W2Pt [I4/mcm] by HSE → bulk modulus B 303 GPa
Zn$_3$Mg$_2$SSe$_4$ [Cm, #8] by CAM-B3LYP → bulk modulus B 61 GPa
Ag4NiAu [P4/mmm] by GGA-PBEsol → bulk modulus B 141 GPa
Mn$_3$Be$_3$Se$_4$Te$_2$ [P3m1, #156] by MACE-MPA-0 (machine-learned potential) (remark: not the ground state) → bulk modulus B 45 GPa
Mg$_7$SrO$_8$ [P3m1, #156] by GGA-PBEsol → bulk modulus B 107 GPa
HfGeAs [P4/nmm, #129] by MACE-MPA-0 (machine-learned potential) → bulk modulus B 120 GPa
Ga$_2$AgY$_3$ [P4/mmm, #123] by PET-OMat-S (machine-learned potential) → bulk modulus B 64 GPa
ZrPd5As [P4/mmm] by PET-OMat-S (machine-learned potential) → bulk modulus B 145 GPa
Mn$_2$Ca$_2$Ge$_2$C [C2/m, #12] by GGA-PBEsol → bulk modulus B 81 GPa
ReLiO$_4$ [I-4, #82] by GGA-PBEsol → bulk modulus B 14 GPa
Ti$_6$As [P-31m, #162] by PET-OMAD-S (machine-learned potential) → bulk modulus B 101 GPa
LiKO [I4/mmm, #139] by GGA-PBEsol → bulk modulus B 30 GPa